Simulation summary

| compound | space group | case | method | enthalpy of dissolution per Sb atom [eV] | solution enthalpy ΔH_sol of Sb at the solid solubility limit [eV] | volume change per Sb solute atom [Å3] |
|---|---|---|---|---|---|---|
| Co10GaB3 | Fm-3m | dilute Sb solute | r2SCAN meta-GGA | 0.22 | 0.41 | 4.2 |